First-principles data

formula, space group, system, functional, remark, result
Ruddlesden-Popper Ca3Zr2O7, -, "(001) film at +2% biaxial strain, space group Cmc21, the ideal Ruddlesden-Popper cell's axes a ≤ b", PBEsol on r²SCAN+rVV10 geometries, not checked against measurements, mean Born effective charge Z*_aa of Ca 2.37 e; average Born effective charge of Ca along the b axis 2.37 e; average Born effective charge of Ca along the c axis 2.48 e; mean Born effective charge Z*_aa of Zr 5.70 e; average Born effective charge of Zr along the b axis 5.70 e; average Born effective charge of Zr along the c axis 5.22 e
Pd2In3, P-3m1, -, RPBE + Boltzmann transport, the same calculation in r2SCAN missed its lab check, "ρ_ph along the a axis at 295 K 11.3 uOhm cm; electrical resistivity due to phonon scattering at 295 K, current along c 17.9 uOhm cm; phonon-limited electrical resistivity at 295 K, averaged over directions 12.9 uOhm cm"
bond scission of adsorbed CH3NH2 that gives CH3NH* and H* on molybdenum (110), -, -, harmonic transition-state theory on r²SCAN+rVV10//rev-vdW-DF2, the same calculation in rev-vdW-DF2 missed its lab check on barriers, "base-10 logarithm of the forward reaction rate constant in s⁻¹ at 200 °C 6.2; base-10 logarithm of the forward reaction rate constant in s⁻¹ at 300 °C 7.3; base-10 logarithm of the forward reaction rate constant in s⁻¹ at 400 °C 8.1; log10 k_b (s⁻¹ per site, unit coverages) at 300 °C -1.1; log10 of the reactive sticking coefficient at 300 °C 0.0"
the gas-phase dissociative electron attachment e⁻ + AlH2F → AlH2⁻ + F, -, -, B2GP-PLYP-D3(BJ)//ωB97X-D3(BJ), not checked against measurements, thermochemical threshold E_th(0 K) 5.84 eV
amorphous SiO2 with 4.1 OH per nm², -, "etch step (*O)2Si(OH)2 + HF(g) → (*O)2SiF(OH) + H2O(g) (HF replacing OH, with a neighbouring group of the surface as the proton's relay), at a site where one Si atom starts bonded to O at 1.60, O at 1.63, O at 1.64, O at 1.64 Å, 1.45 nm² cell", r²SCAN+rVV10, "one patch of a glass that a learned potential made; one site of one small amorphous model; the surface is metastable, as it has a lower form", bond distance of the new Si–F bond in the final state 1.58 angstrom; bond distance of the new O–H bond in the final state 0.96 angstrom
a free-standing (001) film of 3 cation layers cut from polar orthorhombic (Pca21) Hf0.5Zr0.5O2, -, "polar axis c, Hf and Zr in alternate planes, with 1 × (OH⁻ added on the positive face and H⁺ added on the negative face) per 26 Å² cell", LDA on r²SCAN+rVV10 geometries, not checked against measurements; sensitive to the arrangement of H, vacuum level step across the film (positive-polarization side minus negative-polarization side) -0.22 eV
L12 ScPt3, -, DFT-r2SCAN optimised crystal structure, HSE06 + Boltzmann transport with a constant mean free path, the same calculation in r2SCAN missed its lab check, "295 K ordinary Hall coeff. (low field, − for electrons, + for holes) 3.44 ×10⁻¹⁰ m³/C"
a-InGaO (In:Ga = 3:1), -, "Ga atom (neighbours O at 1.83, 1.84 and 1.84 Å; nearest metal Ga at 2.92 Å; 1.72 Å from the defect) with the most spin in its sphere at an O vacancy (charge +1; the missing O was bonded to 1 In and 2 Ga; nearest metals Ga at 1.7 Å, Ga at 2.2 Å, In at 2.2 Å, In at 3.2 Å and Ga at 3.2 Å)", HSE06 on r²SCAN geometries, a learned potential made the glass; this form is never the stable one in HSE06, s-channel spin population in the atom's projector augmented-wave sphere 0.087 electrons; p spin population ρ_p inside the atom's PAW sphere 0.108 electrons; spin-up minus spin-down d occupation in the atom's PAW sphere 0.011 electrons
"aqueous conversion of [Zr(C3H3O4)(OH)(H2O)5]²⁺ (dodecahedral, singlet, ligand bound by 2 carboxyl O, protonated at carboxyl O) to [Zr(C3H3O4)(OH)(H2O)5]²⁺ (capped octahedral, singlet, ligand bound by 1 carboxyl O, protonated at carboxyl O)", -, "ligand, in any protonation state: malonate", LC-ωPBE-D3(BJ)/SMD//B3LYP-D4 with no outer waters, not checked against measurements, standard ΔG at 25 °C 4.4 kJ mol⁻¹
W, Im-3m, "free-standing 1.11 nm thick (100) film, 7 atomic layers, 300 K, current along [001], by projection on atomic spheres", r2SCAN, "the relaxation wasn't fully converged; magnetic here, unlike the bulk, perhaps spuriously; functionals differ widely on its moments", fraction of the ballistic conductance carried by layer 1 from the top 29.9 %; fraction of the ballistic conductance carried by layer 2 from the top 7.0 %; fraction of the ballistic conductance carried by layer 3 from the top 10.7 %; fraction of the ballistic conductance carried by layer 4 from the top 4.8 %
gas-phase negative ion formation via e⁻ + SiHClBrI → SiHClI + Br⁻, -, -, ωB97M-V//ωB97X-D3(BJ), not checked against measurements, thermochemical threshold E_th(0 K) 0.61 eV
reaction Al(Cp)* → Al* + (Cp)* on Al-terminated Al3Ti(110), -, -, optB88-vdW//rev-vdW-DF2, this method puts whole depositions too far uphill, reaction energy for separately adsorbed reactants and products 0.38 eV